First-principles data

amorphous InGaZnO4, Zn atom (bonded to 5 O; 3.98 Å from the defect) at an O vacancy holding two H (charge 0; as two H on metals; the missing O was bonded to 2 In and 1 Ga; nearest metals In at 2.0 Å, Ga at 2.0 Å, In at 2.9 Å, Ga at 3.6 Å and Ga at 3.9 Å)
functional: HSE06 on r²SCAN geometries
remark: such values missed their lab check; a learned potential made the glass; includes a lasting rearrangement of the glass
⁶⁷Zn C_Q: 22.8 MHz